{"compound": "4H-Au", "space_group": "P63/mmc", "method": "PBEsol+SOC", "near-Fermi-level density of states (DOS, window half-width ≈ 0.2 eV) [states/eV per atom]": 0.304, "mean Fermi velocity ⟨v_F⟩ [10⁵ m/s]": 12.36}
{"compound": "Bi3SbTe6", "system": "lead substituting for bismuth (site 1 of 3) in a sheet, 1 in every 6 substituted", "method": "PBEsol+D3(BJ)", "remark": "doubtful: the moment doesn't fit the electron count, so bands are partly filled on this k-mesh", "cell spin magnetic moment [μ_B]": 0.772, "maximum local spin moment [μ_B]": 0.072}